[HISS] ordered In0.5Al0.5As0.625P0.125Sb0.25 (P1) (remark: doubtful: it includes the strain energy of another functional's geometry): enthalpy of mixing ΔH_mix from the Cm end members In2Al2P3Sb and In2Al2As3Sb = 1.247 meV per atom